DFT results

Task: estimate the ωB97M-V//PBE0-D3(BJ) result for the gas-phase reaction [RhCl(PF3)2]2 → 2 RhCl(PF3)2 (remark: not checked against measurements).
Answer: dissociation enthalpy at 298 K 252.3 kJ/mol, Gibbs energy of reaction at 298 K and 1 bar 186 kJ/mol, Gibbs energy of reaction at 500 K and 1 bar 139 kJ/mol and Gibbs energy of reaction at 700 K and 1 bar 94 kJ/mol